formula, symmetry, method, reflectivity (450 nm) [%], reflectivity (550 nm) [%], reflectivity (633 nm) [%], reflectivity (650 nm) [%]
PrRhIn5 intermetallic, P4/mmm, r2SCAN, 58, 61, 58, 58
BaSr2CaNi intermetallic, P4/mmm, r2SCAN, 55, 49, 50, 52
Mg2Pt4Al3 intermetallic, Cmce, r2SCAN, 54, 62, 67, 68
Y4Pd3Ag intermetallic, Pmm2, r2SCAN, 44, 53, 54, 54
Ir2Te3, R-3c, r2SCAN, 51, 47, 46, 47
cobalt aluminum silicide Co5Al4Si, P4/mmm, r2SCAN, 40, 44, 44, 44
SrRhAl5 intermetallic, P4/mmm, r2SCAN, 57, 58, 58, 57
lanthanum hafnium zirconium nitride LaHfZrN3, P2_1/m, r2SCAN, 27, 26, 28, 31
LaPdAgSn2, I-4m2, r2SCAN, 42, 48, 48, 47
Sr3Au2Ga3 intermetallic, Cmcm, r2SCAN, 55, 59, 61, 61
SrSc2Pt9 intermetallic, R-3m, r2SCAN, 58, 63, 67, 67
yttrium rhodium arsenide YRh3As, I4mm, r2SCAN, 53, 57, 56, 57
ZrTa2Ga2 intermetallic, P4/mbm, r2SCAN, 45, 45, 46, 46
CaMg3Sn2, C2/m, r2SCAN, 62, 58, 56, 56
Pd2Cu3Zn4 intermetallic, C2/m, r2SCAN, 47, 72, 84, 85
YCuGa2 intermetallic, Cmmm, r2SCAN, 42, 43, 50, 52
Y2Ru3Ga intermetallic, R-3m, r2SCAN, 54, 58, 62, 63
Ba3Ca2Mg7, R-3m, r2SCAN, 58, 58, 60, 62
SrCaPd intermetallic, P2_1/c, r2SCAN, 37, 56, 62, 63
calcium yttrium cobalt phosphide CaYCo4P4, P4/mmm, r2SCAN, 40, 45, 47, 47
palladium gallium arsenide Pd7GaAs2, I4/mmm, r2SCAN, 54, 61, 64, 64
Ca3Ag2AuIn3, P-62m, r2SCAN, 56, 65, 65, 64
scandium palladium germanide Sc2Pd3Ge2, C2/m, r2SCAN, 52, 50, 53, 53
ScRhPtCu intermetallic, Pmmm, r2SCAN, 58, 57, 57, 58
zirconium zinc arsenide Zr4ZnAs, P4/mcc, r2SCAN, 49, 56, 56, 56
yttrium hafnium nitride Y2HfN3, Immm, r2SCAN, 14, 2, 58, 67
Y3Ni2Ir7 intermetallic, R-3m, r2SCAN, 60, 64, 66, 66
MgHf2Ir2, P4/mbm, r2SCAN, 46, 43, 44, 44
SrCa5Zn6, Cmmm, r2SCAN, 58, 57, 46, 44
ZrCuAgZn intermetallic, F-43m, r2SCAN, 46, 41, 48, 50
neodymium iridium silicide NdIrSi3, I4mm, r2SCAN, 51, 53, 55, 56
YTi2Ga4 intermetallic, I4/mmm, r2SCAN, 48, 49, 52, 53